DFT results

formula	space group	case	functional	remark	result
C1 Si1	P3m1, no. 156	Be-on-Si substitution (site 1 of 5), 20% Be	PBEsol	-	589 nm reflectivity 30.24 %; optical constant n at 589 nm 1.367; extinction coefficient at 589 nm 1.495; optical constant n at 193 nm 3.436; extinction coefficient at 193 nm 1.674
tetragonal KNbO3	-	F-on-O substitution (next to 2 Nb), 1 in 24	SevenNet-0 (machine-learned potential)	-	substitutional energy -0.96 eV
C4 Mo1 N1 Ti4	R-3m, no. 166	O-on-N substitution, 1 in 4	HSE06	-	substitutional energy -1.54 eV
Bi1 Pu1	Fm-3m, no. 225	Y-on-Pu substitution, 1 in 16	r2SCAN	doubtful: it includes the strain energy of another functional's geometry	substitutional energy -1.75 eV
N5 Ta4 V1	P-6m2, no. 187	neutral B interstitial, 40-atom cell, from the pure elements	BEEF-vdW	doubtful: it includes the strain energy of another functional's geometry	E_form 4.33 eV
Al1 C2 Ge13	P1, no. 1	far pair	SOGGA	-	mean density of states in a window of roughly ±0.4 eV centred on E_F 0.161 states/eV per atom
HfV2SnS8	Pm	-	HISS	-	maximum atom-resolved spin moment 1.109 μ_B
Ir1 Pt1 Si2 Zr2	Pmn2_1, no. 31	-	PET-OMAD-S (machine-learned potential)	-	average volume per atom 15.9 Å³ per atom
Al5 As1 Bi3 In1 P2	P1, no. 1	-	MACE-MPA-0 (machine-learned potential)	-	average volume per atom 27.6 Å³ per atom
C1 N2 Nb2 Ti1	I4/mmm, no. 139	(110)-oriented surface, 6.5 Å film	HISS	-	calculated electronic band gap 0.00 eV
Cu3 Ti5	Im-3m, no. 229	-	mBEEF	doubtful: the average over energy may be far from the value at the Fermi level itself, and can even change the other way	mean density of states in a window of roughly ±0.4 eV centred on E_F 1.501 states/eV per atom
C14 NbCo2	P6_3/mmc, no. 194	Fe-on-Co substitution (site 1 of 2), 1 in 24	PBEsol+DMFT	-	maximum long-time d-shell magnetic moment in the paramagnetic phase 1.187 μ_B; highest instantaneous on-site magnetic moment of the d electrons 2.119 μ_B
ordered Cd0.8Zn0.2S	R3m, no. 160	(11-20)-oriented surface, 8.1 Å film	PBEsol	-	VBM depth below vacuum 6.02 eV
Y4FeGe8	Pmm2	Ga substituting for Ge (site 1 of 8), 1 in 16	v2-sregTM	-	mean density of states in a window of roughly ±0.4 eV centred on E_F 0.512 states/eV per atom; DOS spin polarization near E_F -18.46 %; net spin magnetization integrated over the cell 3.43 μ_B; maximum atom-resolved spin moment 1.628 μ_B
Fe1 Li1 O3	R-3, no. 148	neutral Li vacancy, 40-atom cell	TASK	-	net spin magnetization integrated over the cell 1 μ_B; maximum atom-resolved spin moment 2.706 μ_B
Co1 Cu2 Ni1	R-3m, no. 166	-	PBEsol	-	wavenumber of the lowest-lying optical phonon at the Brillouin zone centre (negative if imaginary) 96.68 1/cm
ordered Hf0.5Zr0.5V2	F-43m, no. 216	neutral vanadium vacancy, 24-atom cell	PBEsol	-	mean density of states in a window of roughly ±0.4 eV centred on E_F 1.627 states/eV per atom
MgBeSe2	Cm	(010) surface, 3.8 Å film	HSE06	-	calculated E_g^dir 4.281 eV
C1 O1 Ti2	-	slab model of the (110) surface, about 8 Å thick	HSE06	-	mean density of states in a window of roughly ±0.2 eV centred on E_F 0.229 states/eV per atom
In3 Pt2	P-3m1, no. 164	Au-on-In substitution (11-fold site), 1 in 18	OFR2	-	mean density of states in a window of roughly ±0.4 eV centred on E_F 0.259 states/eV per atom
Ta5V2C7	R-3m	W substituting for Ta (site 3 of 3), 20% W	HSE06	-	mean density of states in a window of roughly ±0.4 eV centred on E_F 0.336 states/eV per atom
Ir2 Sb1 Y5	Fmmm, no. 69	-	r2SCAN	-	lattice parameter a 10.98 angstrom; length of lattice vector b 10.98 angstrom; lattice constant c 13.45 angstrom
Ca2 In1 Ir1 N1	P4/mmm, no. 123	Al-on-In substitution, 1 in 6	r2SCAN	-	mean density of states in a window of roughly ±0.4 eV centred on E_F 0.429 states/eV per atom
Sb2 Sc6 Zn1	P-62m, no. 189	Hf-on-Sc substitution (12-fold site), 16.7% Hf	revTPSS	-	mean density of states in a window of roughly ±0.4 eV centred on E_F 1.201 states/eV per atom
Al1 Nb1 O4	C2/c, no. 15	(010)-oriented surface, 5.0 Å film	HSE06	-	γ_surf 1.48 J m-2
Y3MoC3	Cmcm	neutral Y vacancy (site 2 of 2), 28-atom cell, from the pure elements	HSE06	doubtful: it includes the strain energy of another functional's geometry	E_form 5.16 eV
cubic PdSe2	-	vanadium-on-Pd substitution, 1 in 8	r²SCAN+SOC	doubtful: it includes the strain energy of another functional's geometry	substitutional energy -0.86 eV
ordered Cd0.2Zn0.8Se0.2Te0.8	Imm2, no. 44	(100)-oriented surface, 8.6 Å film	rev-vdW-DF2	-	EA 3.66 eV
Al2 Cu1 Ga1 Hf3 Rh2	Amm2, no. 38	-	PBEsol	-	wavenumber of the lowest-lying optical phonon at the Brillouin zone centre (negative if imaginary) 97.03 1/cm
Al4 Ga2 La1	Cmmm, no. 65	(100)-oriented surface, 8.5 Å film	LDA	-	mean density of states in a window of roughly ±0.2 eV centred on E_F 0.499 states/eV per atom
NiNb2S4Se2	-	Te substituting for S (next to 3 Nb) in a sheet, 1 in 12	PBEsol	-	mean density of states in a window of roughly ±0.4 eV centred on E_F 0.243 states/eV per atom
C2 Ge2 Pb1 Si3	Fmm2, no. 42	-	PBEsol	-	average volume per atom 17.0 Å³ per atom